Computed values

1. GaAlSb2 (space group Cm): PBEsol E_f -0.1 eV per atom
2. SnGeO₄ (space group P-42₁m): PBE calculated lowest direct bandgap 0.662 eV
3. AlScN₂ (space group P-6m2), in the InAlN₂ lattice: MACE-MPA-0 (machine-learned potential) lowest optical-branch frequency at the BZ center (negative for an imaginary mode) -236.0 cm⁻¹
4. HfTi₃CN₃ (space group R3m): PET-OMat-S (machine-learned potential) (remark: without LO-TO splitting) maximum zone-center phonon frequency (no LO-TO splitting) 656 cm⁻¹
5. eta2-CuAl (space group C2/m), (001) in-plane biaxial strain of +1%: r2SCAN unit cell dimension a 12.08 angstrom, unit-cell parameter b 4.107 angstrom, lattice constant c 6.849 angstrom, theoretical density 5.426 g/cm3, average nearest-neighbor distance 2.453 angstrom, shortest bond length from Al to its first coordination sphere 2.389 angstrom [experiment: unstrained CuAl (η, C2/m): density 5.31 g/cm³]
6. wurtzite CdTe: PBE+D3 K0 39 GPa [experiment: CdTe (4-coordinated): bulk modulus 42 GPa]
7. LiCaP (space group P-62m), -1% biaxial strain in the (0001) plane: PBEsol lowest optical-branch frequency at the BZ center (negative for an imaginary mode) 152.4 cm⁻¹
8. Sn₄S₇Se (space group Pm), under uniaxial strain of +3% in the [100] direction, other dimensions fixed: HSE06@PBE calculated bandgap 1.4 eV
9. GaAlO3 (space group R3c): PBE average electron effective mass 0.35 m0
10. Co3Ni2Si10 (space group C2/m), -2% uniaxial strain along [100]: r2SCAN mean atomic volume 12 Å3/atom
11. W₂ZnCdO₈ (space group P2), uniaxially strained by +3% along [010]: PBE calculated lowest direct bandgap 2.972 eV
12. Sn3Ge3Pb4 (space group Imm2): LAK electronic density of states near the Fermi level (within about 0.2 eV) 0.185 states/eV per atom